Computed values

cubic VFeCoGa (space group No. 216) | DFT (PBEsol) | lowest optical-branch frequency at the BZ center (negative for an imaginary mode) 213.8 cm⁻¹
Zr2Se (space group P-3m1) | HSE12s | lowest optical-branch frequency at the BZ center (negative for an imaginary mode) 137.7 cm⁻¹
Zn5S3Te2 (space group C2), +3% uniaxial strain along [010] | HSE06 hybrid DFT | lowest optical-branch frequency at the BZ center (negative for an imaginary mode) 75.06 cm⁻¹
HfOsCoGa (space group F-43m), on the lattice of HfFeCoGa | DFT (PBEsol) | lowest optical-branch frequency at the BZ center (negative for an imaginary mode) 213.9 cm⁻¹
θ-Al2O3, -0.5% uniaxial strain along [010] | DFT (PBEsol) | lowest optical-branch frequency at the BZ center (negative for an imaginary mode) 184.6 cm⁻¹ | mean high-frequency relative permittivity 3.201 | directionally averaged long-wavelength refractive index 1.789 [experiment: unstrained Al2O3 (phase not stated): electronic permittivity 3.1; unstrained Al2O3 (sapphire, R-3c): refractive index 1.76 (birefringent)]
SiO2 (space group C2) | r2SCAN meta-GGA | lowest optical-branch frequency at the BZ center (negative for an imaginary mode) 35.29 cm⁻¹
WSi2C3 (space group P3m1) | DFT (PBEsol) | lowest optical-branch frequency at the BZ center (negative for an imaginary mode) 108.3 cm⁻¹
Cd2Zn2STe3 (space group Pm) | Stillinger-Weber (force field) | lowest optical-branch frequency at the BZ center (negative for an imaginary mode) 52.26 cm⁻¹
tetragonal Ca2PdH4 (space group No. 139) | DFT (PBEsol) | lowest optical-branch frequency at the BZ center (negative for an imaginary mode) 125.5 cm⁻¹
Pb5SnS4Se2 (space group P-3m1) | DFT (PBEsol) | lowest optical-branch frequency at the BZ center (negative for an imaginary mode) 24.32 cm⁻¹
AgScSnS4 (space group Imma) | PET-OMAD-S (machine-learned potential) | lowest optical-branch frequency at the BZ center (negative for an imaginary mode) 58.99 cm⁻¹ | average lattice thermal conductivity at room temperature 2.238 W/m-K | mean κ_lat of the monoisotopic crystal at room temperature 2.246 W/m-K
Sc2NiAl8 (space group P4/mmm) | DFT (PBEsol) | lowest optical-branch frequency at the BZ center (negative for an imaginary mode) 129.8 cm⁻¹ | phonon-limited basal-plane resistivity at room temperature 7.743 μΩ-cm | phonon contribution to the c-axis resistivity at room temperature 23.61 μΩ-cm | EPC constant λ 0.209 | electron mean free path at room temperature 15.63 nm